PBE predicts that HfO4Sn (space group Cmmm, orthorhombic) (+1% uniaxial deformation along [001], cell otherwise fixed) has a softest optical mode frequency at q = 0 (negative if unstable) of 114.6 cm^-1.
SevenNet-l3i5 (machine-learned potential) gives Ag2SrTe4Zr (space group Cmm2, orthorhombic) a softest optical mode frequency at q = 0 (negative if unstable) of 32.63 cm^-1.
PET-OMat-S (machine-learned potential) gives BiGe2LiO6 (space group P4/mmm, tetragonal) a softest optical mode frequency at q = 0 (negative if unstable) of -201.8 cm^-1.
MACE-MPA-0 (machine-learned potential) predicts that NiAs-type molybdenum mononitride (+1% uniaxial strain parallel to [0001]) has a softest optical mode frequency at q = 0 (negative if unstable) of 59.64 cm^-1.
AM05 gives a two-dimensional (2D) nanosheet of CdSSeSn a softest optical mode frequency at q = 0 (negative if unstable) of 59.71 cm^-1.
PBEsol gives GeSiTi2 (space group P2/m, monoclinic) ((001) plane strained biaxially by -1.5%) a softest optical mode frequency at q = 0 (negative if unstable) of 113.1 cm^-1.
SevenNet-l3i5 (machine-learned potential) gives CuGaS2 (space group R-3m) a softest optical mode frequency at q = 0 (negative if unstable) of 38.30 cm^-1.
PBE gives AlGaSb2 (space group P-4m2, tetragonal) ((001) plane strained biaxially by -2%) a softest optical mode frequency at q = 0 (negative if unstable) of 57.68 cm^-1.